[r²SCAN shifted to the HSE06 gap+SOC] NaAcO2 [I41/amd, No. 141]: ordinary-ray index of refraction at a wavelength of 589 nm = 1.86, n_c(589 nm) = 1.91
[r²SCAN+rVV10 shifted to the HSE06 gap] Cs3NdBi2Te6 [C2/m, No. 12]: refractive index at 589 nm normal to the ab plane = 3.18, refractive index n_b at 589 nm = 3.84, index of refraction along a at a wavelength of 589 nm = 3.86
[r²SCAN+U shifted to the HSE06 gap] Ca2CoReO6 [P21/c, No. 14]: refractive index n_b at 589 nm = 1.59, refractive index (589 nm, nearly ⊥ ab plane) = 1.68, index of refraction at 7° to the a-axis for a wavelength of 589 nm = 2.16
[r²SCAN shifted to the HSE06 gap+SOC] Bi2OS2 [P4/nmm, No. 129]: ordinary-ray index of refraction at a wavelength of 589 nm = 4.66, n_c(589 nm) = 3.46
[r²SCAN shifted to the HSE06 gap] Ag4ClF3 [Pmmn]: index of refraction along a at a wavelength of 589 nm = 2.04, refractive index n_b at 589 nm = 2.03, n_c(589 nm) = 2.04
[r²SCAN+rVV10 shifted to the HSE06 gap] Bi3AsTe6 [R3m, No. 160]: ordinary-ray index of refraction at a wavelength of 589 nm = 6.41, n_c(589 nm) = 7.80
[r²SCAN shifted to the HSE06 gap] Li2AgPdF6 [P1, No. 1]: refractive index at 589 nm nearly parallel to a* = 2.00, refractive index at 589 nm in a direction 42° from the b axis = 2.14, refractive index n for 589 nm light polarised at 42° to the c axis = 2.36
[r²SCAN+rVV10 shifted to the HSE06 gap] Rb2TcI2Br4 [C2/m, No. 12]: refractive index n for 589 nm light polarised at 6° to the c axis = 2.31, refractive index n_b at 589 nm = 2.31, refractive index at 589 nm nearly parallel to a* = 2.57
[r²SCAN shifted to the HSE06 gap] scheelite-type NaLaW2O8 [I-4, No. 82]: ordinary-ray index of refraction at a wavelength of 589 nm = 2.02, n_c(589 nm) = 1.99 [experiment: NaLaW2O8 (I41/a): refractive index 1.95 (single crystal, approximate, 1% Nd-doped laser crystal)]
[r²SCAN shifted to the HSE06 gap] CuP2 [P21/c, No. 14]: refractive index n for 589 nm light polarised at 18° to the c axis = 4.25, index of refraction at 40° to the a-axis for a wavelength of 589 nm = 4.53, refractive index n_b at 589 nm = 4.59
[r²SCAN shifted to the HSE06 gap] Li4HoSc3Se8 [R-3m, No. 166]: ordinary-ray index of refraction at a wavelength of 589 nm = 2.92, n_c(589 nm) = 2.66
[r²SCAN+U+rVV10 shifted to the HSE06 gap] Rb2VI2Cl4 [I4/mmm, No. 139]: ordinary-ray index of refraction at a wavelength of 589 nm = 1.84, n_c(589 nm) = 1.87
[r²SCAN shifted to the HSE06 gap] BaS3O9 [P21, No. 4]: refractive index (589 nm, nearly ⊥ ab plane) = 1.58, index of refraction at 9° to the a-axis for a wavelength of 589 nm = 1.62, refractive index n_b at 589 nm = 1.65
[r²SCAN shifted to the HSE06 gap] AgScV2O7 [C2]: index of refraction at 20° to the a-axis for a wavelength of 589 nm = 2.11, refractive index n_b at 589 nm = 2.20, refractive index n for 589 nm light polarised at 34° to the c axis = 2.31
[r²SCAN+rVV10 shifted to the HSE06 gap] C17H20ClN [P21, No. 4]: refractive index n for 589 nm light polarised at 36° to the c axis = 1.66, refractive index n_b at 589 nm = 1.76, index of refraction at 14° to the a-axis for a wavelength of 589 nm = 1.77
[r²SCAN+U shifted to the HSE06 gap] Ba2AgNi3F12 [C2/m, No. 12]: refractive index (589 nm, nearly ⊥ ab plane) = 1.48, refractive index n_b at 589 nm = 1.48, index of refraction at 3° to the a-axis for a wavelength of 589 nm = 1.70
[r²SCAN shifted to the HSE06 gap] LuTaO4 [P21/c, No. 14]: refractive index n for 589 nm light polarised at 30° to the c axis = 2.09, refractive index n_b at 589 nm = 2.14, index of refraction at 38° to the a-axis for a wavelength of 589 nm = 2.16
[r²SCAN+rVV10 shifted to the HSE06 gap] Tl3ThCl7 [Cm, No. 8]: refractive index n_b at 589 nm = 2.00, index of refraction at 23° to the a-axis for a wavelength of 589 nm = 2.02, refractive index n for 589 nm light polarised at 43° to the c axis = 2.03
[r²SCAN shifted to the HSE06 gap] AgMgF6 [P-31c, No. 163]: ordinary-ray index of refraction at a wavelength of 589 nm = 2.21, n_c(589 nm) = 2.30
[r²SCAN shifted to the HSE06 gap] Cs2TlZrOF5 [I4mm]: ordinary-ray index of refraction at a wavelength of 589 nm = 1.64, n_c(589 nm) = 1.75
[r²SCAN shifted to the HSE06 gap] LiAg2PdCl6 [P1, No. 1]: n_c(589 nm) = 1.97, refractive index at 589 nm in a direction 44° from the b axis = 2.22, index of refraction at 45° to the a-axis for a wavelength of 589 nm = 2.29
[r²SCAN shifted to the HSE06 gap+SOC] Yb(BH4)2 [P42/m, No. 84]: ordinary-ray index of refraction at a wavelength of 589 nm = 1.90, n_c(589 nm) = 1.95
[r²SCAN+rVV10 shifted to the HSE06 gap] Cu2TeCl6 [R-3, No. 148]: ordinary-ray index of refraction at a wavelength of 589 nm = 2.77, n_c(589 nm) = 2.37
[r²SCAN shifted to the HSE06 gap] BaCu(PO4)F [P212121]: index of refraction along a at a wavelength of 589 nm = 1.67, refractive index n_b at 589 nm = 1.72, n_c(589 nm) = 1.74
[r²SCAN shifted to the HSE06 gap] Cu3AuF8 [P-1, No. 2]: index of refraction at 45° to the a-axis for a wavelength of 589 nm = 1.63, refractive index n for 589 nm light polarised at 41° to the c axis = 1.86, refractive index n_b at 589 nm = 1.95
[r²SCAN+rVV10 shifted to the HSE06 gap] SrSAt [C2/m, No. 12]: refractive index n_b at 589 nm = 2.06, index of refraction at 37° to the a-axis for a wavelength of 589 nm = 2.06, refractive index n for 589 nm light polarised at 23° to the c axis = 2.46
[r²SCAN shifted to the HSE06 gap] Na4PbO4 [P-1, No. 2]: refractive index at 589 nm in a direction 34° from the b axis = 1.87, index of refraction at 39° to the a-axis for a wavelength of 589 nm = 1.88, refractive index n for 589 nm light polarised at 19° to the c axis = 1.98
[r²SCAN+rVV10 shifted to the HSE06 gap] TlAsO2 [Cc, No. 9]: refractive index at 589 nm normal to the bc plane = 2.24, refractive index n_b at 589 nm = 2.30, n_c(589 nm) = 2.35
[r²SCAN shifted to the HSE06 gap] Hf3O3N2 [Cm, No. 8]: index of refraction at 6° to the a-axis for a wavelength of 589 nm = 2.17, refractive index (589 nm, nearly ⊥ ab plane) = 2.24, refractive index n_b at 589 nm = 2.34
[r²SCAN+rVV10 shifted to the HSE06 gap] RaAg2SnSe4 [I222]: index of refraction along a at a wavelength of 589 nm = 2.99, refractive index n_b at 589 nm = 2.97, n_c(589 nm) = 2.72
[r²SCAN+rVV10 shifted to the HSE06 gap] CsAgSiAs2 [Cmme, No. 67]: index of refraction along a at a wavelength of 589 nm = 3.08, refractive index n_b at 589 nm = 2.71, n_c(589 nm) = 3.50
[r²SCAN shifted to the HSE06 gap] AgScW2O8 [P1]: refractive index at 589 nm in a direction 17° from the b axis = 2.15, index of refraction at 18° to the a-axis for a wavelength of 589 nm = 2.26, refractive index (589 nm, nearly ⊥ ab plane) = 2.36